hybrid DFT (HSE06) predicts that the (Si(Hf)–Vac(Hf)) defect complex in polar orthorhombic hafnium oxide (Pca21) (remark: the host may rearrange around Si_Hf–v_Hf(0); v_Hf(0) can rearrange into a lower defect; the host may rearrange around v_Hf(0); v_Hf can rearrange into a lower defect) has a binding energy (positive if they attract) (Si_Hf(0) + v_Hf(0) → Si_Hf–v_Hf(0)) of 1.28 eV.